DFT results

Calculations on Cd₃SeTe₂ (Imm2) (-0.75% biaxial strain in the (010) plane) with r2SCAN yield a calculated band gap of 0.97 eV. Calculations on HfZr₂GeO₈ (P-4m2) (at 2.5 GPa) with optB88-vdW yield a calculated band gap of 1.06 eV.